Simulation summary

rev-vdW-DF2//r²SCAN+rVV10 gives the etch step (*Ge)SiH(OH)2 + HCl(g) → *GeH + SiHCl(OH)2(g) (HCl breaking the last Si-Ge back bond) on Ge(111), with one H on each top Ge atom (1.25 nm² cell) (remark: r2SCAN+rVV10 missed its lab check on barriers) a ΔE‡ relative to the adsorbed reactants of 1.10 eV, a TS energy relative to isolated reactants of 0.77 eV and a reverse barrier from the adsorbed products of 1.61 eV.
transition-state theory on RPBE with PBEsol's prefactor predicts that an isolated Zn adatom on W(211) (remark: the same calculation in r2SCAN+rVV10 missed its lab check on barriers) has a hopping rate per path in the easiest direction at 25 °C of 5.8e+07 s⁻¹, a hopping rate per path in the easiest direction at 100 °C of 4.8e+08 s⁻¹, a hopping rate per path in the easiest direction at 250 °C of 5.4e+09 s⁻¹ and a hopping rate per path in the easiest direction at 400 °C of 2.1e+10 s⁻¹.
a mean-field microkinetic model on rev-vdW-DF2 (worse than guessing on published processes) gives thermal ALD of TiAl on Al-terminated γ-TiAl(110) from TiCpCl3, then Al(C2H5)3 (doses: 10 Pa for 2 s then 100 Pa for 10 s, with 5 s purges) (remark: this model missed its lab check; the model has no sink for the precursor's carbon, so any that stays limits growth; no growth of TiAl, with solid TiC favoured; that may be false, as this functional puts deposition too far uphill) a net Al deposition per ALD cycle at 100 °C of 0.00 atoms/nm², a net Ti deposition per ALD cycle at 100 °C of 0.00 atoms/nm², a net Al deposition per ALD cycle at 300 °C of 0.0089 atoms/nm² and a net Ti deposition per ALD cycle at 300 °C of 0.00 atoms/nm².
LC-ωPBE-D3(BJ)/SMD//B3LYP-D4 predicts that the aqueous oxidation of the Si-Ge bond of SiF3-Ge(GeH3)3 (a cluster model of SiGe) by peracetic acid (3 further explicit waters, etchant at 1 mol/L, multistep oxidation) (remark: this method missed its lab check; ωB97M-V's barriers for Ge and SiGe are far above those from measured etch rates) has a ΔG‡(25 °C, largest rise from reactants or any earlier minimum) of 55.3 kJ/mol and a log10 of the pseudo-first-order Eyring rate constant per bond in s⁻¹ at 25 °C and 1 mol/L etchant of 3.1.